With LAK with a full core hole on r2SCAN geometries, we obtain for an O atom (neighbours Ga at 1.85 Å (which has 4 O), In at 2.05 Å (5 O), Zn at 2.09 Å (5 O); 2.68 Å from the defect) at an O vacancy (charge +2; the missing O was bonded to 1 In, 1 Ga and 1 Zn; nearest metals Ga at 2.3 Å, In at 2.5 Å, Zn at 2.7 Å, Ga at 2.7 Å and Ga at 3.2 Å) in InGaZnO4 in the amorphous phase (remark: such values missed their lab check; a learned potential made the glass) an oxygen K-edge absorption threshold shift ΔE relative to the same atom in the absence of the defect of -0.41 eV and an O K-edge XAS spectral centroid relative to that of the same atom in the absence of the defect of 0.06 eV.